First-principles data

DFT (r2SCAN) run on LaScGa (No. 62) finished: Ga 4s orbital occupancy per atom = 1.2, band center ε_4s − EF of occupied Ga states = -6.11 eV, Ga 4p orbital occupancy per atom = 2.6, band center ε_4p − EF of occupied Ga states = -1.46 eV
DFT (r2SCAN) run on La2MnIr2 (Immm) finished: Ir 5d orbital occupancy per atom = 8.1, band center ε_5d − EF of occupied Ir states = -2.57 eV
r²SCAN+rVV10 run on La2SnBi5 (No. 65) finished: La 5d orbital occupancy per atom = 2.1, La 4f orbital occupancy per atom = 0.2, band center ε_4f − EF of occupied La states = -1.11 eV, Sn 5s orbital occupancy per atom = 1.6, band center ε_5s − EF of occupied Sn states = -6.86 eV, Sn 5p orbital occupancy per atom = 2.4
r²SCAN+rVV10 run on C13H13NO3S (No. 2) finished: C 2p orbital occupancy per atom = 2.9, carbon 2p band centre (filled states only, valence band top at zero) = -4.68 eV, H 1s orbital occupancy per atom = 0.7, hydrogen 1s band centre (filled states only, valence band top at zero) = -5.82 eV, O 2p orbital occupancy per atom = 4.6, oxygen 2p band centre (filled states only, valence band top at zero) = -4.14 eV
DFT (r2SCAN) run on ZnIn2SnF6 (No. 148) finished: Sn 5s orbital occupancy per atom = 1.8, tin 5s band centre (filled states only, valence band top at zero) = -4.81 eV, Sn 5p orbital occupancy per atom = 1.0, tin 5p band centre (filled states only, valence band top at zero) = -3.74 eV, F 2p orbital occupancy per atom = 5.6, fluorine 2p band centre (filled states only, valence band top at zero) = -4.99 eV
DFT (r2SCAN) run on ordered TiGa1.5Al0.5 (No. 65) finished: Al 3p orbital occupancy per atom = 2.1, band center ε_3p − EF of occupied Al states = -4.30 eV
DFT (r2SCAN) run on GdSi3N5 (No. 19) finished: Gd 5d orbital occupancy per atom = 1.3, gadolinium 5d band centre (filled states only, valence band top at zero) = -2.20 eV, Gd 4f orbital occupancy per atom = 7.1, gadolinium 4f band centre (filled states only, valence band top at zero) = -3.75 eV, Si 3p orbital occupancy per atom = 1.1, silicon 3p band centre (filled states only, valence band top at zero) = -4.78 eV
r²SCAN+rVV10 run on Rb2NaZnBi2 (No. 72) finished: Rb 4p orbital occupancy per atom = 6.0, band center ε_4p − EF of occupied Rb states = -12.03 eV, Zn 3d orbital occupancy per atom = 10, band center ε_3d − EF of occupied Zn states = -6.84 eV, Bi 6s orbital occupancy per atom = 1.8, band center ε_6s − EF of occupied Bi states = -10.10 eV
r²SCAN+rVV10 run on Mn3Sb4(N2H4)2(OH)2S8 (No. 2) finished: O 2p orbital occupancy per atom = 5.2, oxygen 2p band centre (filled states only, valence band top at zero) = -5.21 eV, N 2p orbital occupancy per atom = 3.8, nitrogen 2p band centre (filled states only, valence band top at zero) = -6.97 eV, H 1s orbital occupancy per atom = 0.4, hydrogen 1s band centre (filled states only, valence band top at zero) = -7.98 eV
DFT (r2SCAN) run on V5MoRu2 (No. 139) finished: V 3d orbital occupancy per atom = 3.9, band center ε_3d − EF of occupied V states = -2.05 eV, Mo 4d orbital occupancy per atom = 5.4, band center ε_4d − EF of occupied Mo states = -2.57 eV, Ru 4d orbital occupancy per atom = 7.3, band center ε_4d − EF of occupied Ru states = -3.36 eV
r²SCAN+rVV10 run on La3SbAs (No. 62) finished: Sb 5p orbital occupancy per atom = 3.7, band center ε_5p − EF of occupied Sb states = -2.59 eV, As 4s orbital occupancy per atom = 1.5, band center ε_4s − EF of occupied As states = -10.64 eV, As 4p orbital occupancy per atom = 3.7, band center ε_4p − EF of occupied As states = -2.78 eV
DFT (r2SCAN) run on La2PdCu4Ga3 (No. 115) finished: Cu 3d orbital occupancy per atom = 9.7, band center ε_3d − EF of occupied Cu states = -3.18 eV, Ga 4s orbital occupancy per atom = 1.3, band center ε_4s − EF of occupied Ga states = -6.40 eV, Ga 4p orbital occupancy per atom = 2.5, band center ε_4p − EF of occupied Ga states = -2.40 eV
DFT (r2SCAN) run on Ag3Zr2F14 (No. 2) finished: Ag 4d orbital occupancy per atom = 9.3, silver 4d band centre (filled states only, valence band top at zero) = -2.11 eV, Zr 4d orbital occupancy per atom = 1.5, zirconium 4d band centre (filled states only, valence band top at zero) = -4.18 eV, F 2p orbital occupancy per atom = 5.6, fluorine 2p band centre (filled states only, valence band top at zero) = -3.16 eV
DFT (r2SCAN) run on Pd8Ga2Te (Immm) finished: Pd 4d orbital occupancy per atom = 9.3, band center ε_4d − EF of occupied Pd states = -2.82 eV, Ga 4s orbital occupancy per atom = 1.2, band center ε_4s − EF of occupied Ga states = -7.01 eV, Ga 4p orbital occupancy per atom = 2.1, band center ε_4p − EF of occupied Ga states = -3.59 eV
r²SCAN+rVV10 run on CrGeTe4 (Imma) finished: Cr 3d orbital occupancy per atom = 4.9, band center ε_3d − EF of occupied Cr states = -1.98 eV, Ge 4s orbital occupancy per atom = 1.6, band center ε_4s − EF of occupied Ge states = -8.43 eV, Ge 4p orbital occupancy per atom = 2.4, Te 5s orbital occupancy per atom = 1.8
r²SCAN+rVV10 run on TlBaTaS4 (No. 62) finished: Tl 6s orbital occupancy per atom = 1.9, thallium 6s band centre (filled states only, valence band top at zero) = -3.91 eV, Tl 6p orbital occupancy per atom = 0.8, Ba 5p orbital occupancy per atom = 6.0, barium 5p band centre (filled states only, valence band top at zero) = -11.98 eV, Ta 5d orbital occupancy per atom = 3.7
DFT (r2SCAN) run on LaGdOs2P2O2 (No. 99) finished: O 2p orbital occupancy per atom = 4.7, band center ε_2p − EF of occupied O states = -4.03 eV
r²SCAN+rVV10 run on CaZr4Se8 (No. 166) finished: Zr 4d orbital occupancy per atom = 2.8, Se 4p orbital occupancy per atom = 4.6, band center ε_4p − EF of occupied Se states = -3.67 eV
r²SCAN+rVV10 run on La4Zn3Sb8 (I-42m) finished: La 5d orbital occupancy per atom = 2.2, band center ε_5d − EF of occupied La states = -3.14 eV, La 4f orbital occupancy per atom = 0.2, band center ε_4f − EF of occupied La states = -1.87 eV, Zn 3d orbital occupancy per atom = 10, band center ε_3d − EF of occupied Zn states = -8.27 eV
DFT (r2SCAN) run on ZrTiPdCu (No. 99) finished: Zr 4d orbital occupancy per atom = 3.2, band center ε_4d − EF of occupied Zr states = -1.64 eV, Ti 3d orbital occupancy per atom = 2.8, band center ε_3d − EF of occupied Ti states = -1.49 eV, Pd 4d orbital occupancy per atom = 9.3, band center ε_4d − EF of occupied Pd states = -3.55 eV
DFT (r2SCAN) run on SrMg2Ga (No. 63) finished: Ga 4s orbital occupancy per atom = 1.7, band center ε_4s − EF of occupied Ga states = -6.03 eV, Ga 4p orbital occupancy per atom = 3.8, band center ε_4p − EF of occupied Ga states = -1.66 eV
DFT (r2SCAN) run on Zr6Pd2O (No. 14) finished: Zr 4d orbital occupancy per atom = 2.9, band center ε_4d − EF of occupied Zr states = -1.74 eV, Pd 4d orbital occupancy per atom = 9.1, band center ε_4d − EF of occupied Pd states = -4.22 eV, O 2p orbital occupancy per atom = 4.9, band center ε_2p − EF of occupied O states = -6.78 eV
DFT (r2SCAN) run on NASICON-type CsHf2(PO4)3 finished: O 2p orbital occupancy per atom = 5.0, oxygen 2p band centre (filled states only, valence band top at zero) = -2.59 eV
DFT (r2SCAN) run on Cu2SnGeAs4 (No. 82) finished: Cu 3d orbital occupancy per atom = 9.7, band center ε_3d − EF of occupied Cu states = -3.00 eV, Sn 5s orbital occupancy per atom = 1.4, band center ε_5s − EF of occupied Sn states = -7.66 eV, Sn 5p orbital occupancy per atom = 2.2, Ge 4s orbital occupancy per atom = 1.4